Formula	Space group	Theory	Result
monoclinic BBr$_5$Sc$_4$	C2/m	r2SCAN meta-GGA	nearest neighbours (Sc–B) 2.29 Å; nearest neighbours (Sc–Br) 2.70 Å
tetragonal FeNb$_2$Ta	I4/mmm	r2SCAN meta-GGA	nearest neighbours (Nb–Fe) 2.72 Å; nearest neighbours (Ta–Fe) 2.72 Å; nearest neighbours (Nb–Nb) 2.82 Å